Simulation summary

ordered Mg0.4Hg0.2Zn0.4Se in No. 119 was studied in GW (G₀W₀@r2SCAN), where its calculated band gap equals 2.23 eV.
C2H7N7 in No. 62 was studied in hybrid DFT (HSE06), where its calculated band gap equals 6.34 eV.
Nd2Co12P7 in No. 174 was studied in DFT (r2SCAN) (remark: 4f levels left out), where its calculated band gap equals 0.00 eV.
Within hybrid DFT (HSE06), Na2SrMnI6 in No. 146 is found to have a calculated band gap of 4.43 eV.